First-principles data

Crystal  Space group  Functional  Result
Y4COS2  P2/m, no. 10  r²SCAN  visible transmittance T_vis at a film thickness of 10 nm 71 %; hyperbolic window width 0.00 eV; average interband contribution to Im(ε) in the 800–2500 nm range 12
Fe2RhCl8  Cm, no. 8  r2SCAN+U+rVV10  average electron effective mass 36.00 m0
Tl2HfF6  P-3m1  r²SCAN  6s-projected electron count per Tl site in the occupied bands 1.9; VBM-referenced center of mass of the occupied Tl 6s partial DOS -1.29 eV; 6p-projected electron count per Tl site in the occupied bands 0.4; VBM-referenced center of mass of the occupied Tl 6p partial DOS -2.92 eV; 5d-projected electron count per Hf site in the occupied bands 1.5; VBM-referenced center of mass of the occupied Hf 5d partial DOS -3.48 eV
Zn2GeSiN4  I-4, no. 82  r²SCAN  C11 300 GPa; C12 144 GPa; C13 161 GPa; C33 287 GPa; C44 165 GPa; C66 152 GPa
Na3Ac2PuTe6  C2/m, no. 12  r2SCAN+rVV10  on-site magnetic moment m_Pu 4.98 μB
NpSeF  P-6m2, no. 187  HSE06  calculated E_g 1.42 eV
V4Ru5Cu  P4/mmm, no. 123  r²SCAN  nearest-neighbour bond length d(V–Ru) 2.47 Å; nearest-neighbour bond length d(Ru–Cu) 2.60 Å
Pt5AlSi  P4/mmm  r²SCAN  free-carrier plasma frequency 4.45 eV; root mean square (RMS) electron velocity on the Fermi surface 5.19 ×10⁵ m/s; electrical resistivity times electron MFP 14.2 ×10⁻¹⁶ Ω m²; smallest intraband plasma frequency 4.17 eV; largest principal value of ω_p 4.58 eV; product of resistivity and electron mean free path along the most favourable axis 13.7 ×10⁻¹⁶ Ω m²